Simulation summary

Crystal, Space group, Case, Theory, Remark, Result
Ge4Nb3Ti3, Amm2, "+2% biaxial strain in the (001) plane, other dimensions held", BEEF-vdW, -, "density of states within about 0.2 eV of the Fermi level 0.438 states/eV per atom; energy relative to the unstrained cell 13.13 meV/atom; mean in-plane stress, positive in tension 6.259 GPa"
Co3Al2, R-3m, +0.8% uniaxial strain along [0001], DFT (PBEsol), -, "density of states within about 0.2 eV of the Fermi level 1.103 states/eV per atom; spin polarisation near the Fermi level -68.18 %; largest spin moment on one atom 0.904 μB; energy relative to the unstrained cell 0.603 meV/atom; uniaxial stress, positive in tension 2.109 GPa"
MoSe3Sr, Pm-3m, -, AM05, -, volume 24.4 Å³/atom
CGeSn6, Cmm2, -, DFT (r2SCAN), -, density 5.539 g/cm³; mean distance to the nearest neighbour 2.491 Å; lattice constant a 4.316 Å; lattice constant b 10.91 Å; lattice constant c 10.14 Å; mean distance from the Sn site to its first shell of neighbours 2.721 Å
F6NbSr, Fm-3m, -, DFT (r2SCAN), -, bulk modulus 54 GPa
HfO3Sr, Cmcm, +1% uniaxial strain along [100], HSE06+BSE, -, refractive index at 589 nm with excitons 1.801
Cu4Ir3Ta3, P3m1, -, MACE-MPA-0 (machine-learned potential), -, elastic constant C44 39.89 GPa; Poisson's ratio (Hill average) 0.365; longitudinal speed of sound in a polycrystal 4.045 km/s; transverse speed of sound in a polycrystal 1.863 km/s; elastic Debye temperature 255.3 K
Cd2MgTe7Zn4, R3m, at 2 GPa, hybrid DFT (HSE06), -, lattice constant a 4.387 Å; lattice constant c 75.81 Å; density 5.535 g/cm³; mean distance to the nearest neighbour 2.659 Å; shortest distance from Te to its first shell of neighbours 2.624 Å; longest distance from Te to its first shell of neighbours 2.788 Å
MgCd3Zn2Se6, Cm, -0.5% biaxial strain in the (001) plane, PBEsol+D3(BJ), -, computed band gap 1.00 eV
Ir8Pt, I4/mmm, -, PET-OMat-S (machine-learned potential), -, energy of formation 0.02 eV/atom
AuMg3Rh4, P4/mmm, -, PET-OMat-S (machine-learned potential), without LO-TO splitting, top optical phonon 316 cm-1
A15 AlMo3, -, +1.5% biaxial strain in the (111) plane, EAM (force field), -, volume 16.7 Å³/atom